Calculated properties

At the GGA-PBE level, CuPt-ordered GaAlAs<sub>2</sub> shows a calculated band gap E<sub>g</sub> of 0.68 eV.